| formula | space group | case | experiment | theory | remark | result |
|---|---|---|---|---|---|---|
| Ba2Mg(BO3)2 | R-3m | interstitial O | - | DFT-HSE06 | further charges may be stable | ε(2-/0) − Ev 2.12 eV; Ec − ε(2-/0) 4.49 eV |
| cubic CdTe | - | Cd-on-Te antisite | - | DFT-HSE06 | - | ε(+/2+) − Ev 1.08 eV; Ec − ε(+/2+) 0.49 eV; ε(0/+) − Ev 1.12 eV; Ec − ε(0/+) 0.45 eV |
| HfO₄Si | No. 141 | Mo-for-Si substitution | - | DD-RSH-CAM | - | ε(4-/-) − Ev 7.66 eV; Ec − ε(4-/-) 1.25 eV |
| O₄Sn₃ | No. 14 | N-for-O substitution, Wyckoff position 4e at (0.1, 0.2, 0.72) | - | DFT-HSE06 | further charges may be stable | ε(-/0) − Ev 0.69 eV; Ec − ε(-/0) 1.82 eV |
| BaCuSeF | P4/nmm | Pm on Cu's site | - | DD-RSH-CAM | 4f levels left out | ε(+/2+) − Ev 2.13 eV; Ec − ε(+/2+) 1.29 eV; ε(2-/-) − Ev 3.10 eV; Ec − ε(2-/-) 0.32 eV |
| zinc-blende AsIn | No. 216 | Ge-for-In substitution | - | DD-RSH-CAM | - | ε(0/+) − Ev 0.47 eV; Ec − ε(0/+) 0.00 eV |
| Ga3Al2P3S3 | Pmm2 | P vacancy, site 1c at 0.5 0 0.74 | - | r2SCAN with HSE06 band edges | further charges may be stable | ε(3-/-) − Ev 2.28 eV; Ec − ε(3-/-) 0.39 eV |
| monoclinic HfO₂ | No. 14 | vacancy–Ti defect pair (V(Hf)–Ti(Hf)) | - | PBE0 | the host may rearrange around Ti_Hf–v_Hf(0); the host may rearrange around Ti_Hf–v_Hf(-1); Ti_Hf–v_Hf can rearrange into a lower defect | ε(-/0) − Ev 2.31 eV |
| CuInS₄Si | No. 82 | N-for-S substitution | - | r2SCAN with HSE06 band edges | - | ε(-/0) − Ev 1.13 eV; Ec − ε(-/0) 1.59 eV |
| Sr2CaP2 | Ibam | Li on Ca's site | - | DD-RSH-CAM | - | ε(-/+) − Ev 0.71 eV; Ec − ε(-/+) 1.53 eV |
| SSr₃Te₂ | No. 139 | Te vacancy | - | DFT-HSE06 | further charges may be stable | ε(+/2+) − Ev 1.06 eV; Ec − ε(+/2+) 1.45 eV; ε(0/+) − Ev 2.05 eV; Ec − ε(0/+) 0.46 eV |
| 4H-CSi | No. 186 | Co-for-Si substitution, 2b position, fractional coordinates 1/3, 2/3, 0.25 | - | DFT-HSE06 | - | ε(0/+) − Ev 0.90 eV; Ec − ε(0/+) 2.24 eV; ε(-/0) − Ev 1.27 eV; Ec − ε(-/0) 1.88 eV; ε(2-/-) − Ev 1.80 eV; Ec − ε(2-/-) 1.35 eV |
| brannerite-type MgO₆V₂ | No. 12 | vanadium-on-Mg antisite | - | DFT-HSE06 | - | ε(0/+) − Ev 3.21 eV; Ec − ε(0/+) 0.95 eV |
| wurtzite ZnO | P63mc | Li on Zn's site next to N on O's site | - | DFT-HSE06 | at or just beyond a band edge in HSE06 | ε(2-/-) − Ev 2.82 eV; Ec − ε(2-/-) -0.29 eV |
| CsSbF6 | R-3 | Ge on Sb's site | - | DFT-HSE06 | further charges may be stable | ε(0/+) − Ev 1.59 eV; Ec − ε(0/+) 6.27 eV; ε(-/0) − Ev 2.67 eV; Ec − ε(-/0) 5.18 eV |
| tetragonal perovskite O₃SrZr | - | Li-for-Sr substitution | - | r2SCAN with HSE06 band edges | further charges may be stable; The perfect crystal gains by a distortion that a defect or a carrier set off in another calculation, so it is probably unstable at 0 K, and these numbers are for the undistorted form | ε(-/0) − Ev 1.03 eV; Ec − ε(-/0) 4.19 eV |
| AsFSrZn | No. 129 | Zn vacancy | - | DFT-HSE06 | - | ε(2-/-) − Ev 0.16 eV; Ec − ε(2-/-) 1.34 eV |
| Bi₂CaO₄ | No. 15 | Sn-for-Bi substitution, crystallographic site 8f, atomic coordinates (0.08, 0.26, 0.99) | - | DD-RSH-CAM | - | ε(0/+) − Ev 2.45 eV; Ec − ε(0/+) 2.12 eV; ε(-/0) − Ev 2.67 eV; Ec − ε(-/0) 1.91 eV |
| AlAs₈In₇ | No. 216 | Mg-for-Al substitution | - | DD-RSH-CAM | - | ε(-/0) − Ev 0.04 eV; Ec − ε(-/0) 0.75 eV |
| AgBiSnTe₃ | No. 11 | Te vacancy, Wyckoff position 2e at (0.73, 0.25, 0.98) | - | r2SCAN+rVV10 with HSE06 band edges | further charges may be stable; By its imaginary polar vibration the perfect crystal would distort at 0 K, and these numbers are for the undistorted form | ε(0/2+) − Ev 0.54 eV; Ec − ε(0/2+) 0.36 eV |
| Al₂As₃In | No. 9 | Si-for-Al substitution, 4a position with (x, y, z) = (0.0, 0.42, 1) | - | DFT-HSE06 | - | ε(0/+) − Ev 2.02 eV; Ec − ε(0/+) 0.01 eV |
| O₉S₂Zn₃ | No. 11 | H interstitial | - | r2SCAN with HSE06 band edges | - | ε(-/+) − Ev 3.87 eV; Ec − ε(-/+) 1.75 eV |
| alpha-As2Te3 | C2/m | As vacancy, site 4i at 0.12 0 0.44 | - | r2SCAN+rVV10 with HSE06 band edges | From another starting structure this defect rearranged the whole cell, so a lower form exists, its energies are upper limits, and its levels may be wrong | ε(3-/+) − Ev 0.40 eV; Ec − ε(3-/+) 0.36 eV |
| Al₂MgO₄ spinel | - | N-for-O substitution | - | DFT-HSE06 | - | ε(-/0) − Ev 2.74 eV; Ec − ε(-/0) 4.44 eV |
| monoclinic Ga₂O₃ | - | Pt-for-Ga substitution, 4i position, fractional coordinates 0.34, 0, 0.19 | - | DD-RSH-CAM | further charges may be stable | ε(+/2+) − Ev 1.00 eV; Ec − ε(+/2+) 4.73 eV; ε(0/+) − Ev 4.28 eV; Ec − ε(0/+) 1.45 eV; ε(-/0) − Ev 5.06 eV; Ec − ε(-/0) 0.67 eV |
| AsSbSe₂Te | No. 160 | N-for-Se substitution, 3a position with (x, y, z) = (0, 0, 0.39) | - | DD-RSH-CAM | - | ε(-/0) − Ev 0.00 eV; Ec − ε(-/0) 0.33 eV |
| CdCu₂GeSSe₃ | No. 8 | Cd vacancy | - | DFT-HSE06 | - | ε(-/0) − Ev 0.04 eV; Ec − ε(-/0) 0.98 eV; ε(2-/-) − Ev 0.17 eV; Ec − ε(2-/-) 0.85 eV |
| MgSeTeZn | No. 160 | Cr-for-Mg substitution | - | r2SCAN+rVV10 with HSE06 band edges | - | ε(0/+) − Ev 0.28 eV; Ec − ε(0/+) 2.26 eV; ε(-/0) − Ev 1.52 eV; Ec − ε(-/0) 1.02 eV |
| Al₂Ru₃Si₃ | No. 2 | Si vacancy, 2i position, fractional coordinates 0.27, 0.03, 0.52 | - | DFT-HSE06 | - | ε(4-/3-) − Ev 0.03 eV; Ec − ε(4-/3-) 0.57 eV |
| cubic InP | No. 216 | Mg-for-In substitution | InP (F-43m): defect level above the valence band 41 meV (for Mg, acceptor) | r2SCAN+rVV10 with HSE06 band edges | - | ε(-/0) − Ev 0.04 eV; Ec − ε(-/0) 1.37 eV |
| KH4F5 | I41/a | F vacancy, site 4b at 0 0.25 0.62 | - | DFT-HSE06 | - | ε(-/+) − Ev 7.08 eV; Ec − ε(-/+) 2.87 eV |
| As₃SbSe₆ | No. 11 | Se-on-Sb antisite | - | DD-RSH-CAM | - | ε(-/+) − Ev 0.17 eV; Ec − ε(-/+) 0.70 eV |